When the reaction Ru(tmm)(CO)3 → Ru(tmm)(CO)2* + CO* (Ru(tmm)(CO)3 = tricarbonyl(trimethylenemethane)ruthenium) at a full inhibitor layer of trimethoxy(propyl)silane (bound by Si(nPr)(OMe)3 → SiC5H13O2* + CH2O* + ½ H2; 2.0 per nm²), less one molecule per cell, on bare Mo(110) (1.54 nm² cell, gas at 10 Pa) is calculated with transition-state theory on optB88-vdW//r2SCAN+rVV10 (remark: not checked against measurements; the inhibitors move aside, over an unknown barrier; with estimated vibrations), the Arrhenius activation energy of the reaction from the adsorbed state at 250 °C is 0.65 eV, the log10 of the first-order rate constant for reaction of the adsorbed species, in s⁻¹, at 250 °C is 6.8, the lg(k_rev/s⁻¹), T = 250 °C is 12.7 and the log10 of the forward turnover frequency in s⁻¹ at 250 °C, neglecting the reverse reaction is 4.2.
When an O atom (bonded to 3 In; 3.49 Å from the defect) at an O vacancy holding two H (charge +2; as one H on metal and a hydroxyl; the missing O was bonded to 3 In; nearest metals In at 2.0 Å, In at 2.3 Å, In at 2.6 Å, In at 2.9 Å and In at 3.3 Å) in amorphous InGaZnO_x (In/Ga/Zn molar ratio 5/1/6) is calculated with r²SCAN (remark: such values missed their lab check; a learned potential made the glass), the C_Q (e²qQ/h) of ¹⁷O is 3.65 MHz and the asymmetry parameter η of the electric field gradient tensor is 0.89.
When the gas-phase reaction Ni(CO)3(PEt3) → Ni(CO)2(PEt3) + CO is calculated with a collision-limit estimate on PBE0-D3(BJ) (remark: not checked against measurements), the log10 of an upper bound on the high-pressure rate constant in s⁻¹ at 200 °C is 4.6, the log10 of an upper bound on the high-pressure rate constant in s⁻¹ at 300 °C is 7.1 and the log10 of an upper bound on the high-pressure rate constant in s⁻¹ at 400 °C is 8.9.
We ran r2SCAN on r2SCAN+rVV10 geometries on one He atom in amorphous TiO2 network (site of lowest insertion energy in one supercell, nearest atom of the unperturbed glass 2.35 Å from its center, tightest contact He–O 2.41 Å) (remark: not checked against measurements; a learned potential made the glass) and found that its gas insertion energy E_ins (w.r.t. the free gas, negative for binding) is 0.20 eV.
We ran r²SCAN on an O atom (bonded to 3 In and 1 Zn; 2.55 Å from the defect) at interstitial H (charge -1; as a hydroxyl; nearest metals Zn at 2.4 Å, Zn at 2.4 Å, Zn at 2.5 Å, In at 2.8 Å and In at 2.9 Å) in amorphous InGaZnO_x (In/Ga/Zn molar ratio 3/1/2) (remark: not checked against measurements; a learned potential made the glass; metals trap two of the electrons, and in HSE06 such forms are almost never as stable as charge +1; without the cell's charged background, about 0.2 eV higher per unit of positive charge; with the core hole its sign may differ) and found that its initial-state ΔBE(O 1s) vs. the O mean in the defect-free film is -0.57 eV and its O 1s binding energy shift in the initial-state approximation, relative to the same atom without the defect is -0.49 eV.
We ran PBE0-D3(BJ) on r2SCAN+rVV10 geometries on the reaction Si-CH3 + H2S → Si-SH + CH4 of one molecule with one Si-CH3 bond in organosilicate glass (SiCOH) with two methyl groups to three Si (modelled as Si27C18O45H54) (at one 1.85 Å bond picked as typical, with the attacked Si bonded to 3 O and 1 C, and the leaving C to 3 H and 1 Si at angles of 108°, 112° and 113° to the bond) (remark: the glass is a bond-switching model) and found that its calculated band gap Eg at Γ of the pristine host (no molecule present) is 7.91 eV, its calculated HOMO–LUMO gap of the reactant-complex cell at Γ is 6.75 eV, its calculated supercell bandgap at the Γ point in the transition state is 5.74 eV and its calculated band gap Eg of the simulation cell (Γ point, product) is 6.73 eV.
When the band of the up-and-down vibration of H bonded to three W (mixed with the in-plane vibration of H bonded to three W; 2 modes per cell) at the reacting site after the step H2 → H* + H* (H2 dissociates at a bond to H) on adsorbate-free W(110) (in-plane cell area of 1.1 nm²) is calculated with r2SCAN+rVV10 (remark: such values missed their lab check in r2SCAN+rVV10; the product may have lower forms), the harmonic vibrational frequency (intensity-weighted average) is 1256 cm-1 and the harmonic band position after H → D exchange is 888 cm-1.
When an extra Mo atom in fluorosilicate glass (SiOF) with 7% F (charge state 0, averaged over the lowest-energy site in each cell) is calculated with r²SCAN (remark: this method missed its lab check; the glass is a bond-switching model), the nearest-neighbor distance of Mo is 1.97 Å.